We ran HSE06+D3(BJ) on P substituting for Se (next to 3 Zr) in Hf2ZrSe2Te4 (P3m1) (1 in 8) and found that its density of states within about 0.4 eV of the Fermi energy is 0.123 states/eV per atom.

When the Mn_Mo defect in D019 Co3Mo (1 in every 6 substituted) is calculated with PBEsol, the density of states within about 0.4 eV of the Fermi energy is 1.074 states/eV per atom, the near-EF spin polarization is 14.30 %, the M_tot per cell is 5.917 μ_B and the largest atomic spin magnetic moment is 1.819 μ_B.

We ran HSE06 on tetragonal AgCu3Ni8Sn4 (P4/mmm, No. 123) and found that its density of states within about 0.4 eV of the Fermi energy is 0.366 states/eV per atom.

When the neutral V_Co defect in tetragonal AgCoCu4 (P4mm, No. 99) (54-atom supercell) is calculated with PBEsol, the density of states within about 0.4 eV of the Fermi energy is 0.588 states/eV per atom, the near-EF spin polarization is -46.23 %, the M_tot per cell is 12.19 μ_B and the largest atomic spin magnetic moment is 1.578 μ_B.